Simulation summary

Ca2GeSiN4 (I-4)
functional: r2SCAN
elastic constant C$_{16}$: -0.1 GPa

monoclinic CaHAsO$_{4}$·2H$_{2}$O (Cc)
functional: r2SCAN+rVV10 and r2SCAN
elastic constant C$_{46}$: -2.1 GPa

monoclinic Al$_{2}$Ca$_{4}$Si$_{2}$O$_{11}$ (C2)
functional: r2SCAN
elastic constant C$_{46}$: -21.4 GPa

monoclinic SnMnMgLaO$_{6}$ (Pc)
functional: r2SCAN+U and HSE06
elastic constant C$_{44}$: 64.5 GPa
elastic constant C$_{55}$: 77.9 GPa
elastic constant C$_{66}$: 81.5 GPa
elastic constant C$_{15}$: -20.3 GPa
elastic constant C$_{25}$: -10.6 GPa
elastic constant C$_{35}$: -11.8 GPa

InNb3(PO4)6 (R3)
functional: r2SCAN
elastic constant C$_{11}$: 125 GPa
elastic constant C$_{12}$: 22.9 GPa
elastic constant C$_{13}$: 42.3 GPa
elastic constant C$_{33}$: 65.6 GPa
elastic constant C$_{44}$: 48.0 GPa
elastic constant C$_{14}$: -11.5 GPa

orthorhombic strontium pyroniobate (Cmc2$_{1}$)
functional: r2SCAN
elastic constant C$_{44}$: 37.9 GPa
elastic constant C$_{55}$: 99.2 GPa
elastic constant C$_{66}$: 63.2 GPa

BaCuP (P-6m2)
functional: r2SCAN
elastic constant C$_{11}$: 129 GPa
elastic constant C$_{12}$: 36.7 GPa
elastic constant C$_{13}$: 30.0 GPa
elastic constant C$_{33}$: 121 GPa
elastic constant C$_{44}$: 34.6 GPa

monoclinic Sc$_{2}$BaF$_{8}$ (C2)
functional: r2SCAN
elastic constant C$_{11}$: 81.9 GPa
elastic constant C$_{12}$: 36.2 GPa
elastic constant C$_{13}$: 27.0 GPa
elastic constant C$_{22}$: 74.2 GPa
elastic constant C$_{23}$: 35.4 GPa
elastic constant C$_{33}$: 85.0 GPa